Calculations on the La–CdS(000-1) interface with r2SCAN with HSE06 band edges (remark: this method failed a lab check: a barrier's change between two contacts on one III–V crystal; this method failed a lab check: a barrier's change between two nitrides or other such compounds on Si or Ge) yield an electron barrier of -0.421 eV and a hole barrier of 2.58 eV.
With r2SCAN+rVV10 with HSE06 band edges, we obtain for monolayer α-In2Se3 (octahedral In down) on Mo(110) (remark: the sheet didn't stay whole; this method failed a lab check: a barrier's change between two contacts, against spectra) an electron barrier of 0.168 eV and a hole barrier of 1.37 eV.
With r2SCAN+rVV10 with HSE06 band edges, we obtain for SnS2 monolayer contacted by PdBi2 (remark: this method failed a lab check: a barrier's change between two contacts, against spectra) an electron barrier of 0.191 eV and a hole barrier of 2.27 eV.
With r2SCAN+rVV10 with HSE06 band edges, we obtain for InSe monolayer contacted by Td-MoTe2 (remark: this method failed a lab check: a barrier's change between two contacts, against spectra) an electron barrier of 0.778 eV and a hole barrier of 1.63 eV.
With r2SCAN+rVV10 with HSE06 band edges, we obtain for the interface between Ru(0001) and Pb-terminated PbTiO3(100) an electron barrier of 1.04 eV.
With r2SCAN+rVV10 with HSE06 band edges, we obtain for a Pt(111) (Fm-3m) contact on RbAgO(110) (I4/mmm) (remark: this method failed a lab check: a barrier's change between two metals on one substrate) an electron barrier of 1.18 eV and a hole barrier of 1.70 eV.
Calculations on a TiN(100) (Fm-3m) contact on BN(100) (F-43m), coincidence cell 2 with r2SCAN+rVV10 with HSE06 band edges (remark: this method failed a lab check: a barrier's change between two metals on one substrate) yield an electron barrier of 2.41 eV and a hole barrier of 3.38 eV.
With r2SCAN+rVV10 with HSE06 band edges, we obtain for a Pd(100) (Fm-3m) contact on Sr2ZnN2(001) (I4/mmm) (remark: this method failed a lab check: a barrier's change between two metals on one substrate) an electron barrier of 0.970 eV and a hole barrier of 0.650 eV.
With r2SCAN with HSE06 band edges, we obtain for the YSb–SiGe(110) interface (remark: this method failed a lab check: a barrier's change between two nitrides or other such compounds on Si or Ge) an electron barrier of 0.819 eV and a hole barrier of 0.216 eV.
With r2SCAN+rVV10 with HSE06 band edges, we obtain for the interface between Ni(001) and SnO2(100) an electron barrier of -0.285 eV.
Calculations on Sb2Te3 monolayer contacted by Sn(100) with r2SCAN+rVV10 with HSE06 band edges (remark: this method failed a lab check: a barrier's change between two contacts, against spectra) yield an electron barrier of -0.111 eV and a hole barrier of 0.845 eV.
Calculations on a NbN(100) (Fm-3m) contact on KAs(001) (P2_12_12_1) with r2SCAN+rVV10 with HSE06 band edges (remark: this method failed a lab check: a barrier's change between two metals on one substrate) yield an electron barrier of 0.575 eV and a hole barrier of 0.771 eV.
With r2SCAN+rVV10 with HSE06 band edges, we obtain for a Zr(10-11) (P6_3/mmc) contact on SrIn2O4(100) (Pnma) (remark: this method failed a lab check: a barrier's change between two metals on one substrate) an electron barrier of -0.350 eV and a hole barrier of 3.84 eV.
Calculations on Fm-3m Al(100) on I-42d ZnGeAs2(100), fit 2 with r2SCAN+rVV10 with HSE06 band edges (remark: this method failed a lab check: a barrier's change between two metals on one substrate) yield an electron barrier of 0.697 eV and a hole barrier of 0.324 eV.
With r2SCAN+rVV10 with HSE06 band edges, we obtain for an YZn(110) (Pm-3m) contact on SrCaSn(100) (Pnma), coincidence cell 3 (remark: this method failed a lab check: a barrier's change between two metals on one substrate) an electron barrier of 0.197 eV and a hole barrier of 0.422 eV.
With r2SCAN+rVV10 with HSE06 band edges, we obtain for I4/mmm WSi2(110) on C2/c LaNbO4(010), fit 2 (remark: this method failed a lab check: a barrier's change between two metals on one substrate) an electron barrier of 0.733 eV and a hole barrier of 4.53 eV.
Calculations on monolayer WS2 on Zr(0001) with r2SCAN+rVV10 with HSE06 band edges (remark: the sheet didn't stay whole; this method failed a lab check: a barrier's change between two contacts, against spectra) yield an electron barrier of 0.772 eV and a hole barrier of 1.29 eV.
With r2SCAN with HSE06 band edges, we obtain for the Bi–GaSb(100) interface (remark: this method failed a lab check: a barrier's change between two contacts on one III–V crystal; this method failed a lab check: a barrier's change between two nitrides or other such compounds on Si or Ge) an electron barrier of 0.362 eV and a hole barrier of 0.176 eV. Measurements on Bi on GaSb find a Schottky barrier for electrons of 0.2 eV (300 K, n-type, highest reported value).
With r2SCAN+rVV10 with HSE06 band edges, we obtain for a Re(10-11) (P6_3/mmc) contact on Mg4Nb2O9(0001) (P-3c1) (remark: this method failed a lab check: a barrier's change between two metals on one substrate) an electron barrier of 1.11 eV and a hole barrier of 4.14 eV.
With r2SCAN+rVV10 with HSE06 band edges, we obtain for a NiSb2(010) (Pnnm) contact on Al2Ge2O7(11-1) (C2/c) (remark: this method failed a lab check: a barrier's change between two metals on one substrate) an electron barrier of 1.46 eV and a hole barrier of 4.20 eV.
Calculations on a Ca(110) (Fm-3m) contact on YPtSb(110) (F-43m) with r2SCAN+rVV10 with HSE06 band edges (remark: this method failed a lab check: a barrier's change between two metals on one substrate) yield an electron barrier of 0.642 eV and a hole barrier of 0.000865 eV.
Calculations on an Ag(110) (Fm-3m) contact on LiB3O5(100) (Pna2_1) with r2SCAN+rVV10 with HSE06 band edges (remark: this method failed a lab check: a barrier's change between two metals on one substrate) yield an electron barrier of 2.64 eV and a hole barrier of 5.78 eV.
With r2SCAN+rVV10 with HSE06 band edges, we obtain for a K(110) (Im-3m) contact on MgO2H2(0001) (P-3m1) (remark: this method failed a lab check: a barrier's change between two metals on one substrate) an electron barrier of 1.45 eV and a hole barrier of 5.10 eV.
With r2SCAN+rVV10 with HSE06 band edges, we obtain for C2/m TaSb2(20-1) on P-3m1 Ge2Sb2Te5(0001) (remark: this method failed a lab check: a barrier's change between two metals on one substrate) an electron barrier of 0.230 eV and a hole barrier of 0.103 eV.